First-principles data

Crystal	Case	Method	Remark	Result
isolated slab with 6 metal-atom layers built from bulk ferroelectric Pca21 HfO2 in the (001) orientation	titanium substituted for hafnium in the surface cation layer on the positive polar side, 1 per 52 Å² (1×2) cell, each cell with 2 OH⁻ added on the positive side and 2 H⁺ on the negative, polar axis along c	r2SCAN+rVV10	not checked against measurements	mean effective coordination number of Ti 4.1; mean bond length of Ti 1.864 Å; mean Bader charge of Ti 2.26 e; mean change in the bond vectors far from the dopants 0.00 Å
the gas-phase ion-pair formation e⁻ + BH2Et → BH2⁻ + C2H5⁺ + e⁻	-	ωB97M-V//ωB97X-D3(BJ)	not checked against measurements; a ground state's spin is unsure	thermochemical threshold energy at 0 K 12.13 eV
pseudomorphic Rh film on Ir(110)	3-layer film	r2SCAN+rVV10	-	work function 4.56 eV; shortest distance from the first layer to substrate Ir 2.65 Å; Bader charge per atom of the first layer 0.07 e; magnitude of the top layer's Hirshfeld spin moment per atom 0.85 μB; top layer's d-band centre relative to the Fermi level -1.86 eV
clean (-111) facet of m-ZrO2	reaction Zr(acac)2* + Hacac(g) → Zr(acac)3* + H* (on O) at a top Zr atom (originally bonded to 6 O), 1.33 nm² supercell	r2SCAN+rVV10	not checked against measurements; a state may be metastable; crowded by its periodic images; the last uptake includes an O atom's return to its site	reaction energy of the ligand's uptake -0.47 eV
a-InGaZnO4 (cooling rate 270 K/ps)	Ga atom (neighbours O at 1.84, 1.86 and 1.87 Å; H at 1.59 Å; nearest metal Zn at 2.93 Å; 1.59 Å from the defect) at an O vacancy holding one H (charge -1; as H on metal; the missing O was bonded to 2 In, 1 Ga and 1 Zn; nearest metals Ga at 1.8 Å, Zn at 1.9 Å, In at 2.3 Å, In at 3.5 Å and In at 3.6 Å)	DFT (r2SCAN)	such values missed their lab check; a learned potential made the glass; metals trap two of the electrons, and in HSE06 such forms are almost never as stable as charge +1; includes a lasting rearrangement of the glass	quadrupole coupling C_Q of ⁷¹Ga 18.3 MHz; field-gradient asymmetry η 0.87
β-Si3N4(0001) (NH2: 6.0 nm⁻², NH: 6.0 nm⁻²)	band of the antisymmetric Mo-F stretch of F bonded to Mo (2 modes per cell) at the reacting site after the step N-MoF5* + N2H4 → N-MoF4(NHNH2)* + HF (earlier: MoF6 binds at N-H and loses F as HF; one surface proton had also moved), 1.5 nm² surface cell	r2SCAN+rVV10	the product may have lower forms	mean length of the stretching bonds 1.963 Å; Cartesian force constant between the bond's two atoms (along the bond) 11.6 eV/Å²
gas-phase electron-impact dissociative ionization e + TaFCl3 → TaFCl2⁺ + Cl + 2e	-	ωB97M-V//ωB97X-D3(BJ)	not checked against measurements	thermochemical threshold energy at 0 K 12.07 eV
tetragonal P42/nmc ZrO2 with Ce substituting 6.25% of the cations	epitaxially strained to the (111) plane of the polar phase at -1% biaxial strain, in its own lowest-energy orientation, single Zr30Ce2O64 SQS	r2SCAN+rVV10	-	volume per cation site 33.83 Å³; mean in-plane stress (positive if tensile) -1.6 GPa
amorphous Al2O3 with 7.2 OH/nm²	reaction SiMe3Cl → SiMe3* + Cl* (SiMe3Cl = chlorotrimethylsilane), surface cell area 1.11 nm²	HSE06-D3(BJ)//r2SCAN+rVV10	not checked against measurements; one patch of a glass that a learned potential made; the slab has a lower form	reaction energy (from the separated reactants to the adsorbed products) -0.55 eV
gas-phase negative ion formation via e⁻ + ReS2 → ReS + S⁻	-	CCSD(T)//ωB97X-D3(BJ)	not checked against measurements; some of this molecule's thresholds have a large triples correction; a ground state's spin is unsure	thermochemical threshold energy at 0 K 3.05 eV
O in place of one Rh atom 0.5 Å below the Si-terminated MnP-type RhSi(011) surface	axes b < a < c, O relaxes off the site	r2SCAN+rVV10 on rescaled rev-vdW-DF2 geometries	the same calculation in rev-vdW-DF2 missed its lab check on pure metals	substitution energy (O taken from gaseous H2O minus H2, Rh returned to solid Rh) 1.49 eV; segregation energy (from the like site 3.3 Å deep, negative if this site is favored) -1.16 eV
gas-phase dissociative ionization e⁻ + AlEt2Cl → AlEt2 + Cl⁺ + 2 e⁻	-	PBE0-D3(BJ)//ωB97X-D3(BJ)	not checked against measurements	thermochemical threshold energy at 0 K 18.11 eV
displacement of H2O from neutral [SnCl4(H2O)2] by Cl⁻ in water to give the [SnCl5(H2O)]⁻ anion	-	r2SCAN-D4/SMD//B3LYP-D4 with 12 explicit outer waters	the same calculation in ωB97M-V/SMD missed its lab check; the method's mean absolute error on like measurements is 1.9 log units	log10 of the binding constant at 25 °C -5.1
decomposition of surface-bound CH2CO to surface-bound CHCO and hydrogen adatom on W(110)	-	RPBE//rev-vdW-DF2	-	activation barrier from the adsorbed reactant 0.49 eV; energy of the transition state relative to the gas-phase reactant -1.53 eV
5-atom Co cluster on single-layer hexagonal BN	lowest-energy geometry found, no chemical reaction with the support	r2SCAN+rVV10	this method missed its lab check	binding energy per atom against isolated adatoms (positive if bound) 1.61 eV; energy to detach one atom as an isolated adatom 2.54 eV; binding energy per atom against free atoms (positive if bound) 2.36 eV; energy to split into adsorbed clusters of 3 and 2 atoms 3.06 eV
aqueous cleavage of the Si-H bond of Si(OSiH3)3-H (a cluster model of silicon's native oxide) by HF with H3O⁺	associative route in 1 M pre-associated etchant with 3 extra explicit solvent waters	r2SCAN-D4/SMD//B3LYP-D4	this method missed its lab check	Gibbs energy barrier at 25 °C (largest rise from the reactants or any minimum reached first) 83.5 kJ/mol; log10 of the Eyring rate per bond in s⁻¹ (25 °C, 1 mol/L of preassociated etchant) -1.8
gas-phase dissociation SbH2(OEt) → SbH(OEt) + H	-	CCSD(T)//ωB97X-D3(BJ)	not checked against measurements	bond dissociation energy at 0 K 2.76 eV
F_O in amorphous In-Ga-Zn-O (In:Ga:Zn = 1:3:2)	O site with Ga–O = 1.82 Å and Zn–O = 1.99, 2.00, 2.02 Å before defect formation, EF = E_CBM, chemical potentials from ½F2 and ½O2	DD-PBE0	a learned potential made the glass; not checked against measurements; one site in one model	formation energy (charge +1) -0.12 eV; formation energy (charge -1) -0.22 eV
the gas-phase dissociative electron attachment e⁻ + NbH2 → NbH⁻ + H	-	CCSD(T)//ωB97X-D3(BJ)	not checked against measurements; a ground state's spin is unsure	thermochemical threshold energy at 0 K 1.88 eV
amorphous SiO2 with 4.1 OH groups/nm²	C atom (in a molecule with no bond to the surface; bonded to H and 2 C; one of 5 alike) of intact adsorbed SiPh(OMe)3, 0.69 nm⁻² coverage	PBEsol ΔSCF on r2SCAN+rVV10 geometries	not checked against measurements; one small patch, and a learned potential made the glass; the surface is metastable, as it has a lower form	core-level C 1s binding-energy shift (relative to C bonded to H and 2 C in gaseous SiPh(OMe)3, 1.39 and 1.39 Å from its heavy neighbours) -0.63 eV
the gas-phase dissociative ionization e⁻ + WFCl3 → WCl3 + F⁺ + 2 e⁻	-	B2GP-PLYP-D3(BJ)//ωB97X-D3(BJ)	not checked against measurements	thermochemical threshold energy at 0 K 22.47 eV
amorphous 1:1:4 indium-gallium-zinc oxide	O atom (of a hydroxyl; neighbours Ga at 1.91 Å (which has 4 O), Zn at 2.06 Å (3 O), Zn at 2.46 Å (5 O); H at 0.983 Å; 0.98 Å from the defect) at interstitial H (charge -1; as a hydroxyl; nearest metals Ga at 2.4 Å, Zn at 2.5 Å, Zn at 2.6 Å, Ga at 2.8 Å and Ga at 3.0 Å)	DFT (r2SCAN)	such values missed their lab check; a learned potential made the glass; it may ionize in a larger cell; metals trap two of the electrons, and in HSE06 such forms are almost never as stable as charge +1	quadrupole coupling C_Q of ¹⁷O -5.37 MHz; field-gradient asymmetry η 0.46
pristine (010) facet of Pnma NiSi (smallest lattice constant b)	Cl atom (bonded to Al) of intact adsorbed AlCl3, 0.89 nm⁻² coverage	r2SCAN ΔSCF on r2SCAN+rVV10 geometries	its lab check passed, but had no case like this; the thin slab distorts; the surface is metastable, as it has a lower form; a charge-transfer final state, so the main line may lie higher	core-level Cl 2p3/2 binding energy (from the Fermi level, calibrated to one measured line) 198.92 eV
reaction Rh(CH3C(O)CC(CH3)O)(acac)* → Rh(acac)* + CH3C(O)CC(CH3)O* on Al/Rh-terminated RhAl(110)	acac: acetylacetonate	optB88-vdW//rev-vdW-DF2	the same calculation in rev-vdW-DF2 missed its lab check; the barrier may be too low, as DFT didn't follow the whole path	activation barrier from the adsorbed reactant 0.55 eV